Computed values

Q: What does WC give for Ni8Zn3Hg3Ge2 (Amm2)?
A: The electronic density of states near the Fermi level (within about 0.4 eV) is 0.584 states/eV per atom.

Q: What does SOGGA give for intermetallic Ti$_2$CoAl$_3$ (P6$_3$/mmc) (remark: doubtful: it includes the strain energy of another functional's geometry)?
A: The formation energy from the elements is -0.43 eV per atom.